| formula | space group | case | theory | remark | result |
|---|---|---|---|---|---|
| HfZrO4 | Pc | point defect O(i), polar orthorhombic phase, Hf and Zr in alternate (001) planes, charge +1, spin 1/2, about C1 symmetry, nucleus: O with 1 O at 1.31 Å, 1 Hf at 2.14 Å and 1 Zr at 2.21 Å, part of the defect and with the most spin | DD-PBE0 on HSE06 geometries | this charge is never the stable one; the sign means little, as η is near 1 | quadrupole coupling eQVzz/h of ¹⁷O -12.9 MHz |
| single Ru adatom at the triangular-microfacet B-type step edge of Ru(0001), Ag-substituted at every third edge site | - | - | PBEsol | the adatom is metastable, as it's lower once it enters or rearranges the surface; functionals disagree on its spin; the added element's arrangement is assumed | distance to the nearest Ru atom (at the step's foot) 2.47 Å; Bader charge (at the step's foot) -0.06 e; magnitude of its Hirshfeld spin moment (at the step's foot) 0.00 μB |
| Ti-N scission by OH⁻ at an oxidized Ti nitride surface (aqueous, cluster model Ti(OH)3-NHTi(OH)3) | - | 3 more waters included explicitly, 1 mol dm⁻³ etchant, proceeds by hydrolysis | LC-ωPBE-D3(BJ)/SMD//B3LYP-D4 | this method missed its lab check; the metal has fewer neighbors than in many solids, so may react far more easily than its film; the metal may hold too few waters; ωB97M-V's barriers on metals are below measured ones; forms with a further bridge, which can be much lower, were left out | Gibbs energy barrier at 25 °C (largest rise from the reactants or any minimum reached first) 18.7 kJ/mol; log10 of the Eyring rate per bond in s⁻¹ (25 °C, 1 mol/L of etchant) 9.5 |
| O vacancy with added H and OH near the interface of amorphous SiO2 on amorphous InGaZnO4 (model 2) | - | distance from interface 1 into the amorphous SiO2: 5.7 Å | r2SCAN | one site in one model; this method missed its lab check | Si-H bond length (charge state 0) 1.453 Å; harmonic Si-H stretch wavenumber (charge state 0) 2413 cm-1; anharmonic Si-H stretch wavenumber (charge state 0) 2360 cm-1; harmonic Si-D stretch wavenumber (charge state 0) 1736 cm-1; anharmonic Si-D stretch wavenumber (charge state 0) 1708 cm-1 |
| OH-terminated amorphous TiO2 (4.1 OH nm⁻²) | - | reaction HfCl4 → HfCl4* (between the inhibitors) at a full inhibitor layer of trimethoxy(propyl)silane (bound by Si(nPr)(OMe)3 + H* → SiC5H13O2* + CH4O; 2.0 per nm²), simulation cell cross-section 1.46 nm² | HSE06-D3(BJ)//r2SCAN+rVV10 | not checked against measurements; one patch of a glass that a learned potential made | reaction energy (from the separated reactants to the adsorbed products) -2.14 eV |
| MoO(CH3)Cl* → Mo(CH3)Cl* + O* on Mo(110) | - | - | rev-vdW-DF2 | this method puts whole depositions too far uphill | reaction energy (each species adsorbed separately) -0.78 eV |
| reactant complex of the gas-phase ligand exchange Cu(iPr-amd) + Al(CH3)2Cl → CuCl + Al(iPr-amd)(CH3)2 | - | singlet; iPr-amd: N,N'-diisopropylacetamidinate | r2SCAN-D4//ωB97X-D3(BJ) | not checked against measurements | enthalpy at 298 K relative to the separated reactants -255.5 kJ/mol |
| CoSi(100) slab with one Ta atom substituted at the Si site 3.0 Å below its Co/Si-terminated surface | - | - | rev-vdW-DF2 | - | height of Ta above the clean surface's top atoms -2.91 Å; displacement of Ta from the lattice site 0.08 Å; distance from Ta to the nearest Co 2.44 Å; distance from Ta to the nearest Si 2.70 Å; Bader charge of Ta 1.16 e; largest displacement of a host atom 0.24 Å |
| molecular O2 trapped interstitially in an amorphous In/Ga/Zn oxide, In:Ga:Zn = 2:1:3 | - | at a site beside a void where it rests at charge 0 as a triplet O2 molecule, with O bonded to Zn at 2.29 Å, and O bonded to In at 2.55 Å | HISS | a learned potential made the glass; not checked against measurements, and a related check on crystals missed; one site in one model; includes a lasting rearrangement of the glass | transition level below conduction band (0/-2) 1.60 eV; transition level below conduction band (-1/-2) 1.57 eV |
| Ir(111), with a quarter layer of O in fcc hollows (2×2) | - | C atom (in C5H5Ru; bonded to H, 2 C and Ru; one of 5 alike) of the adsorbed product of the step RuCp2 → Ru(C5H5)* + C5H5*, coverage 0.98 per nm² | r2SCAN ΔSCF on r2SCAN+rVV10 geometries | not checked against measurements; the product may have lower forms | core-level C 1s binding-energy shift (relative to C bonded to H, 2 C and Ru in gaseous RuCp2, after adding the adsorbate-free surface's work function) 0.03 eV; initial-state part of the C 1s shift (relative to C bonded to H, 2 C and Ru in gaseous RuCp2, after adding the adsorbate-free surface's work function) 2.22 eV; final-state (screening) part of the C 1s shift (relative to C bonded to H, 2 C and Ru in gaseous RuCp2, after adding the adsorbate-free surface's work function) -2.19 eV |
| amorphous InGaZnO4 with a low mass density of 5.24 g cm⁻³ | - | Ga atom (bonded to 4 O; 3.87 Å from the defect) at an O vacancy holding two H (charge 0; as two H on metals; the missing O was bonded to 2 In and 2 Zn; nearest metals In at 1.9 Å, In at 2.2 Å, Zn at 2.3 Å, Zn at 2.3 Å and Ga at 3.4 Å) | r2SCAN | not checked against measurements; a learned potential made the glass; with the core hole its sign may differ | initial-state Ga 1s binding-energy shift (relative to its element's mean in the defect-free film) 0.02 eV; initial-state Ga 1s binding-energy shift (relative to the same atom without the defect) -0.04 eV |
| amorphous mixed oxide of indium, gallium and zinc in the atomic proportions 1:1:4 | - | Zn atom (bonded to 4 O; 2.87 Å from the defect) at an O vacancy holding two H (charge +2; as one H on metal and a hydroxyl; the missing O was bonded to 1 Ga and 2 Zn; nearest metals Ga at 1.8 Å, Zn at 1.9 Å, Zn at 2.9 Å, Ga at 3.3 Å and Zn at 3.4 Å) | HSE06 on r2SCAN geometries | such values missed their lab check; a learned potential made the glass; the sign means little, as η is near 1 | quadrupole coupling C_Q of ⁶⁷Zn 37.1 MHz |